Computed values

PBE predicts that a sheet of B4C2SeS (remark: doubtful: the cell and its end members may not have kept one structure) has an alloy formation energy referenced to the corresponding B2CSe and B2CS sheets of -5.207 meV per atom.